Computed values

F-43m InAs containing 2.8×10²⁰ cm⁻³ of Y_In defects (1.56% of In sites), neutral dopants in a periodic supercell, lattice constants fixed at the undoped r2SCAN+rVV10 values, without SOC | r²SCAN (remark: not checked against measurements) | impurity potential seen by electrons 1.25 eV from E$_C$ at a crystal momentum transfer of 0.45 Å⁻¹ (rms matrix element × V$_{cell}$): 120 eV Å³
Ia-3 In$_2$O$_3$ with 4.8×10²⁰ Sb atoms/cm³ occupying 1.56% of the In positions, neutral dopant in a periodic supercell, site coordinated by 6 O, undoped r2SCAN lattice parameters, without SOC | r²SCAN (remark: not checked against measurements) | impurity potential seen by electrons 0.99 eV from E$_C$ at a crystal momentum transfer of 0.54 Å⁻¹ (rms matrix element × V$_{cell}$): 160 eV Å³
α-Ga$_2$O$_3$ (R-3c) containing 1.3×10²¹ cm⁻³ substitutional Ge on Ga sites (3.12% site fraction), periodically doped with neutral impurities, r2SCAN cell parameters from before doping, excluding SOC | LAK on r2SCAN geometries (remark: not checked against measurements) | impurity potential seen by electrons 1.31 eV from E$_C$ at a crystal momentum transfer of 0.70 Å⁻¹ (rms matrix element × V$_{cell}$): 62 eV Å³
ZnSe (F-43m) with Cl on 6.25% of the Se sites (1.4×10²¹ cm⁻³), periodic array of neutral dopants, at the undoped r2SCAN lattice, no spin-orbit coupling | TASK on r2SCAN geometries (remark: not checked against measurements) | impurity potential seen by electrons 1.25 eV from E$_C$ at a crystal momentum transfer of 1.11 Å⁻¹ (rms matrix element × V$_{cell}$): 40 eV Å³
InGaZnO$_4$ (space group R3m) doped with 1.4×10²¹ cm⁻³ Sr on 11.1% of the Zn sites, layered Ga/Zn ordering, periodically repeated neutral impurities, r2SCAN lattice of the pure host crystal, spin-orbit coupling not included | LAK on r2SCAN geometries (remark: not checked against measurements) | impurity potential seen by electrons 1.51 eV from E$_C$ at a crystal momentum transfer of 0.73 Å⁻¹ (rms matrix element × V$_{cell}$): 20 eV Å³
c-SrTiO$_3$:W (Pm-3m) with W_Ti on 12.5% of Ti sites, 2.1×10²¹ cm⁻³, periodically doped with neutral impurities, r2SCAN cell parameters from before doping, excluding SOC | r²SCAN (remark: not checked against measurements) | impurity potential seen by electrons 0.09 eV from E$_C$ at a crystal momentum transfer of 0.80 Å⁻¹ (rms matrix element × V$_{cell}$): 87 eV Å³
GaN (P63mc) with B on 2.78% of the Ga sites (1.2×10²¹ cm⁻³), periodic array of neutral dopants, at the undoped r2SCAN lattice, no spin-orbit coupling | LAK on r2SCAN geometries (remark: not checked against measurements) | impurity potential seen by electrons 1.21 eV from E$_C$ at a crystal momentum transfer of 0.61 Å⁻¹ (rms matrix element × V$_{cell}$): 44 eV Å³
cerium-doped Zn$_2$SnO$_4$ (P$_{4122}$) (Ce on 6.25% of Sn sites, 7.7 × 10²⁰ Ce atoms per cm³), periodically doped with neutral impurities, r2SCAN cell parameters from before doping, excluding SOC | LAK on r2SCAN geometries (remark: not checked against measurements) | impurity potential seen by electrons 1.11 eV from E$_C$ at a crystal momentum transfer of 0.63 Å⁻¹ (rms matrix element × V$_{cell}$): 38 eV Å³
WSe$_2$ (2H polytype, P63/mmc) containing 5.0×10²⁰ Br atoms per cm³ on 1.56% of its Se lattice sites, bulk layered host at its undoped r2SCAN+rVV10 lattice constants, regularly spaced neutral dopants, without spin-orbit effects | LAK on r2SCAN+rVV10 geometries (remark: not checked against measurements) | impurity potential seen by electrons 0.02 eV from E$_C$ at a crystal momentum transfer of 1.10 Å⁻¹ (rms matrix element × V$_{cell}$): 48 eV Å³